Simulation summary

[DFT-r2SCAN] ruthenium (Ru) [No. 194], ordered alloy formed by replacing 1 out of every 16 Ru atoms with Pb, neutral Ru₁₅Pb supercell, space group P6̄m2, uniaxial tension along [0001], all other stress components relaxed (remark: run without spin, though a magnetic state lies lower at the highest stress): transverse strain (perpendicular to the load and to [2-1-10], at 12.5% tensile strain) = -2.4 %, transverse strain (perpendicular to the load and to [2-1-10], at 15% tensile strain) = -2.9 %, transverse strain (perpendicular to the load and to [2-1-10], at 17.5% tensile strain) = -3.3 %